Calculated properties

crystal  space group  method  result
MnAg8  I4/mmm  PBEsol  density 10.30 g/cm³; mean distance to the nearest neighbour 2.832 Å; lattice constant a 8.572 Å; lattice constant c 4.029 Å; mean distance from Ag to its 12 nearest neighbours 2.857 Å
Zr₃Sc₅Fe₂Co₆  C2, monoclinic  r2SCAN  density 6.372 g/cm³; mean distance to the nearest neighbour 2.714 Å; lattice constant a 6.300 Å; lattice constant b 12.66 Å; lattice constant c 6.299 Å; β of the conventional cell 90.11 °